Calculated properties

Task: estimate the r²SCAN+rVV10 result for tetragonal BaTe2O7 (I4/mmm, No. 139) (spin-restricted).
Answer: mean atomic volume 12.5 Å³ per atom

Q: What does r²SCAN give for triclinic K5Li15Si5O19(O2) (P1, No. 1)?
A: The computed minimum direct band gap is 4.29 eV.

Task: estimate the GGA-PBE result for the (112) surface of Ir2Be (I4/mcm).
Answer: γ_surf 2.17 J/m^2

Task: estimate the GGA-PBE result for orthorhombic RePt intermetallic (Pmma, No. 51).
Answer: ΔHf -0.06 eV/atom

Q: What does r²SCAN give for the (101) surface plane of orthorhombic MgCoGa2 intermetallic (Pnma, No. 62) (spin-restricted)?
A: The work function is 3.46 eV.

Q: What does GGA-PBE give for cubic ThPt intermetallic (Pm-3m, No. 221)?
A: The volumetric mass density is 14.81 g/cc, the energy above the lowest-energy combination of other phases is 224 meV/atom, the cohesion energy is 6.89 eV/atom and the density of states at the Fermi energy is 1.15 per eV per atom.

Q: What does PET-OMat, on slabs that it relaxed and DFT didn't give for Ruddlesden-Popper K3Zn2F7?
A: The area-weighted surface energy ⟨γ⟩ from the Wulff construction (MLIP-relaxed slabs, no DFT relaxation) is 0.28 J/m^2, the percentage of total facet area on the dominant form of the equilibrium habit, from slabs relaxed by a machine-learned force field (MLFF) alone is 48 %, the Wulff shape flatness (slabs relaxed with an MLIP only) is 1.66, the Wulff shape elongation (slabs relaxed with an MLIP only) is 1 and the Wulff shape sphericity from slabs relaxed only with a machine-learned potential is 0.82.

Task: estimate the r²SCAN result for tetragonal zinc gallium arsenide ZnGa8As9 (I-4m2, No. 119).
Answer: mean atomic volume 22.6 Å³ per atom